* CsBa3O(N3)2F3 [C2/m], (001) surface: band alignment in G0W0 (on r²SCAN's bands) (remark: from the mean of two faces 0.3 eV apart; about 1.0 eV less on a face of like energy) ionisation energy of the most stable surface (G₀W₀) 6.51 eV, electron affinity χ at the G_0W_0 level 1.33 eV
* (10-10) Al2In3F9 surface [P6_3/m]: band alignment in G0W0 (on r²SCAN's bands) ionisation energy of the most stable surface (G₀W₀) 8.37 eV, electron affinity χ of the lowest-energy surface from G_0W_0 1.32 eV